Computed values

Formula	System	Method	Remark	Result
bare Ru(0001)	reaction HfCl4 → HfCl3* + Cl* at a full inhibitor layer of pyridine (bound by pyridine → pyridine*; 2.5 per nm²), 1.57 nm² cell, gas at 10 Pa	transition-state theory on rev-vdW-DF2//r2SCAN+rVV10	not checked against measurements; the inhibitors move aside, over an unknown barrier; the product can fall back, so it assumes a further step that takes 1 s; with estimated vibrations	lg(r_net / s⁻¹) per site, competing pathways excluded, T = 150 °C 4.1; lg(r_net / s⁻¹) per site, competing pathways excluded, T = 250 °C 2.2; lg(r_net / s⁻¹) per site, competing pathways excluded, T = 350 °C -0.2
a-Al2O3 with a surface OH coverage of 7.2 per nm²	reaction PCl3 → PCl2* + Cl*, cell footprint 1.11 nm², gas pressure set to 10 Pa	transition-state theory on HSE06-D3(BJ)//r2SCAN+rVV10	r2SCAN+rVV10 missed its lab check on sticking probabilities; a lower path may exist; includes a surface proton's move; one patch of a glass that a learned potential made; other bonds change too; the product can fall back, so it assumes a further step that takes 1 s; the slab has a lower form; with estimated vibrations	lg(r_net / s⁻¹) per site, competing pathways excluded, T = 150 °C -6.3; lg(r_net / s⁻¹) per site, competing pathways excluded, T = 250 °C -5.2; lg(r_net / s⁻¹) per site, competing pathways excluded, T = 350 °C -4.7; lg(r_net / s⁻¹) per site, competing pathways excluded, T = 450 °C -5.3
a-SiO2 surface covered with fluorine at 4.1 atoms/nm²	reaction F* + BuSH → SBu* + HF (BuSH = butanethiol), cell footprint 1.45 nm², gas pressure set to 10 Pa	transition-state theory on rev-vdW-DF2//r2SCAN+rVV10	this method missed its lab check on sticking probabilities; one patch of a glass that a learned potential made; the slab has a lower form; with estimated vibrations	lg(r_net / s⁻¹) per site, competing pathways excluded, T = 150 °C -13.6; lg(r_net / s⁻¹) per site, competing pathways excluded, T = 250 °C -11.1; lg(r_net / s⁻¹) per site, competing pathways excluded, T = 350 °C -9.4; lg(r_net / s⁻¹) per site, competing pathways excluded, T = 450 °C -8.1
amorphous Si3N4 surface with 4.3 NH2 nm⁻² and 4.3 NH nm⁻²	reaction N-H* + Ru(EtCp)2 → N-Ru(EtCp)* + EtCpH (Ru(EtCp)2 = bis(ethylcyclopentadienyl)ruthenium) at a full inhibitor layer of butanoic acid (bound by nPrCOOH + NH2* → C4H7O2* + NH3; 4.3 per nm²), cell footprint 1.16 nm², gas pressure set to 10 Pa	transition-state theory on ωB97M-V//r2SCAN+rVV10	not checked against measurements; from a constrained structure, not a true saddle; its edge-sharing tetrahedra may be unusually reactive; one patch of a glass that a learned potential made; the final products' energy is unknown; the slab has a lower form; with estimated vibrations	lg(r_net / s⁻¹) per site, competing pathways excluded, T = 150 °C -67.1; lg(r_net / s⁻¹) per site, competing pathways excluded, T = 250 °C -54.5; lg(r_net / s⁻¹) per site, competing pathways excluded, T = 350 °C -46.0
clean a-HfO2 surface	reaction aniline → NHPh* + H* (by N-H scission), cell footprint 1.19 nm², gas pressure set to 10 Pa	transition-state theory on ωB97M-V//r2SCAN+rVV10	r2SCAN+rVV10 missed its lab check on sticking probabilities; one patch of a glass that a learned potential made; the product can fall back, so it assumes a further step that takes 1 s	lg(r_net / s⁻¹) per site, competing pathways excluded, T = 150 °C -0.7; lg(r_net / s⁻¹) per site, competing pathways excluded, T = 250 °C -0.4; lg(r_net / s⁻¹) per site, competing pathways excluded, T = 350 °C -0.3; lg(r_net / s⁻¹) per site, competing pathways excluded, T = 450 °C -0.2
clean (110) surface of tungsten	reaction Hf(NMe2)4 → Hf(NMe2)3* + NMe2* (Hf(NMe2)4 = tetrakis(dimethylamido)hafnium) at a full inhibitor layer of 1-hexyne (bound by BuCCH → C6H9* + ½ H2; 5.4 per nm²), cell footprint 1.48 nm², gas pressure set to 10 Pa	transition-state theory on optB88-vdW//r2SCAN+rVV10	not checked against measurements; from a constrained structure, not a true saddle; the final products' energy is unknown; with estimated vibrations	lg(r_net / s⁻¹) per site, competing pathways excluded, T = 150 °C -69.1; lg(r_net / s⁻¹) per site, competing pathways excluded, T = 250 °C -57.2; lg(r_net / s⁻¹) per site, competing pathways excluded, T = 350 °C -49.1